DFT results

| formula | symmetry | experiment | functional | remark | formation energy [eV/atom] |
|---|---|---|---|---|---|
| CuPd5In2SnSb | Pm | - | MACE-MPA-0 (machine-learned potential) | - | -0.4 |
| TiNbAl3Pt3 | Pmm2 | - | DFT-LDA | doubtful: it includes the strain energy of another functional's geometry | -0.7 |
| Y4BSe2S | Cmmm | - | HSE06 hybrid DFT | - | -1.7 |
| RbAg2Cl3 | Immm | - | r2SCAN meta-GGA | - | -1.2 |
| BaIrSbO6 | P312 | - | GAM | doubtful: it includes the strain energy of another functional's geometry | -1.4 |
| Sc2Zr3Ni2 | C2/m | - | r2SCAN meta-GGA | - | -0.3 |
| Au6Ag5Sn | C2/m | - | HSE06 hybrid DFT | doubtful: it includes the strain energy of another functional's geometry | 0.0 |
| Pt3Pd2Ga | C2/m | - | PET-MAD-S 1.6 (machine-learned potential) | - | -0.3 |
| Mg4In3Ga2 | C2/m | - | vdW-DF-C09 | doubtful: it includes the strain energy of another functional's geometry | -0.1 |
| Au5Ag4Zn | P4/mmm | - | r2SCAN+SOC | doubtful: it includes the strain energy of another functional's geometry | -0.1 |
| InGaF6 | R-3 | - | DFT (PBEsol) | - | -2.6 |
| Zr3Pd2NiAl3 | P-62m | - | r2SCAN meta-GGA | - | -0.8 |
| Ga2AlSb3 | P63mc | - | r2SCAN+SOC | doubtful: it includes the strain energy of another functional's geometry | -0.2 |
| Hf3Zr2CN4 | I4mm | - | HSE06 hybrid DFT | doubtful: it includes the strain energy of another functional's geometry | -1.7 |
| SnPt2STe3Se2 | Cm | - | rVV10 | doubtful: it relaxed to a cell whose proportions differ from the given one's by over 8% | -0.3 |
| Zr2Zn3Al2Sn | F222 | - | DFT (PBEsol) | - | -0.4 |
| BaPbMgN6Ge6O6 | R3 | - | MACE-MPA-0 (machine-learned potential) | - | -0.9 |
| Hf6MnAsP | P-6 | - | HSE06 hybrid DFT | doubtful: it includes the strain energy of another functional's geometry | -0.6 |
| Mg3AgIn12 | P4/mmm | - | WC | doubtful: it includes the strain energy of another functional's geometry | 0.0 |
| Ba3Ge4 | Immm | - | HSE06 hybrid DFT | doubtful: it includes the strain energy of another functional's geometry | -0.6 |
| HfTiZrNi4Si4 | Imm2 | - | vdW-DF2 | - | -0.6 |
| Ga3Al2N3As2 | R3m | - | DFT (PBEsol) | - | -0.3 |
| trigonal lithium hexafluorozirconate | - | - | SOGGA | doubtful: it includes the strain energy of another functional's geometry | -3.4 |
| TaW3 | Immm | - | r2SCAN+rVV10+SOC | - | -0.1 |
| U2Ru2Sn | P4/mbm | - | MACE-MPA-0 (machine-learned potential) | - | -0.3 |
| Rb2MnHgCl6 | Fm-3m | - | DFT (PBEsol) | not the ground state | -1.3 |
| La4YSe5 | I4/mmm | - | r2SCAN meta-GGA | - | -2.2 |
| titanium aluminide | I41/amd | TiAl (δ): formation enthalpy -73.9 kJ/mol | DFT-LDA | doubtful: it includes the strain energy of another functional's geometry | -0.4 |
| La2Pd4Zn3Hg | C222 | - | DFT (PBEsol) | - | -0.6 |
| WAlO4 | Pmmm | - | DFT (PBEsol) | - | -2.4 |
| Rb2TiBrCl5 | I4mm | - | HSE06 hybrid DFT | - | -1.9 |
| copper gallium selenide | I-42m | CuGaSe2 (I-42d): formation enthalpy -316.6 kJ/mol | PET-MAD-S 1.6 (machine-learned potential) | - | -0.5 |